Formula & Space group & Method & ΔE_f [eV/atom] & expt. \\
\hline
GaS & R-3m & r2SCAN+rVV10 & -0.8 & GaS (P63/mmc): formation enthalpy = -194.1 kJ/mol (298 K) \\
Fe9Ti3O16 & P-1 & r2SCAN+U & -2.1 & - \\